Calculated properties

rhombohedral MnAl2TiO6 (#146) by r2SCAN+U => root-mean-square displacement of Mn along one axis at 0 K 0.042 Å, root-mean-square displacement of Al along one axis at 0 K 0.043 Å, root-mean-square displacement of Ti along one axis at 0 K 0.037 Å, root-mean-square displacement of O along one axis at 0 K 0.051 Å
tetragonal KCdAs (#129) by r2SCAN+rVV10 => root-mean-square displacement of K along one axis at 0 K 0.063 Å, root-mean-square displacement of Cd along one axis at 0 K 0.044 Å, root-mean-square displacement of As along one axis at 0 K 0.046 Å
orthorhombic sodium iron trifluoride (#63) by r2SCAN+U => root-mean-square displacement of Na along one axis at 0 K 0.069 Å, root-mean-square displacement of Fe along one axis at 0 K 0.044 Å, root-mean-square displacement of F along one axis at 0 K 0.065 Å
orthorhombic NaMnVO4 (#62) by r2SCAN+U => root-mean-square displacement of Na along one axis at 0 K 0.069 Å, root-mean-square displacement of Mn along one axis at 0 K 0.050 Å, root-mean-square displacement of V along one axis at 0 K 0.039 Å, root-mean-square displacement of O along one axis at 0 K 0.063 Å
cubic yttrium dodecaboride (#225) by r2SCAN => root-mean-square displacement of Y along one axis at 0 K 0.033 Å, root-mean-square displacement of B along one axis at 0 K 0.053 Å
orthorhombic Sr2Bi2O7 (#74) by r2SCAN => root-mean-square displacement of Sr along one axis at 0 K 0.043 Å, root-mean-square displacement of Bi along one axis at 0 K 0.027 Å, root-mean-square displacement of O along one axis at 0 K 0.061 Å
cubic SnGe7 (#215) by r2SCAN => root-mean-square displacement of Sn along one axis at 0 K 0.038 Å, root-mean-square displacement of Ge along one axis at 0 K 0.041 Å
Cu6MnTaSe8 (F-43m) by r2SCAN => root-mean-square displacement of Cu along one axis at 0 K 0.051 Å, root-mean-square displacement of Mn along one axis at 0 K 0.044 Å, root-mean-square displacement of Ta along one axis at 0 K 0.031 Å, root-mean-square displacement of Se along one axis at 0 K 0.043 Å
Mg2SnO4 (P4122) by r2SCAN => root-mean-square displacement of Mg along one axis at 0 K 0.049 Å, root-mean-square displacement of Sn along one axis at 0 K 0.030 Å, root-mean-square displacement of O along one axis at 0 K 0.052 Å
tetragonal germanium(IV) sulfide (#122) by r2SCAN => root-mean-square displacement of Ge along one axis at 0 K 0.043 Å, root-mean-square displacement of S along one axis at 0 K 0.057 Å
trigonal Mg2Al2Se4S (#164) by r2SCAN+rVV10 => root-mean-square displacement of Mg along one axis at 0 K 0.061 Å, root-mean-square displacement of Al along one axis at 0 K 0.053 Å, root-mean-square displacement of Se along one axis at 0 K 0.044 Å, root-mean-square displacement of S along one axis at 0 K 0.053 Å
tetragonal Nd2MgCu2 (#127) by r2SCAN => root-mean-square displacement of Nd along one axis at 0 K 0.041 Å, root-mean-square displacement of Mg along one axis at 0 K 0.066 Å, root-mean-square displacement of Cu along one axis at 0 K 0.051 Å
rhombohedral AgBiP2Se6 (#148) by r2SCAN+rVV10 => root-mean-square displacement of Ag along one axis at 0 K 0.066 Å, root-mean-square displacement of Bi along one axis at 0 K 0.039 Å, root-mean-square displacement of P along one axis at 0 K 0.049 Å, root-mean-square displacement of Se along one axis at 0 K 0.049 Å
orthorhombic Ba3Cu2O5 (#71) by r2SCAN => root-mean-square displacement of Ba along one axis at 0 K 0.035 Å, root-mean-square displacement of Cu along one axis at 0 K 0.040 Å, root-mean-square displacement of O along one axis at 0 K 0.062 Å
tetragonal Fe7Co (#123) by r2SCAN => root-mean-square displacement of Fe along one axis at 0 K 0.039 Å, root-mean-square displacement of Co along one axis at 0 K 0.038 Å
AgCuVO4 (Pnma) by r2SCAN => root-mean-square displacement of Ag along one axis at 0 K 0.045 Å, root-mean-square displacement of Cu along one axis at 0 K 0.045 Å, root-mean-square displacement of V along one axis at 0 K 0.040 Å, root-mean-square displacement of O along one axis at 0 K 0.063 Å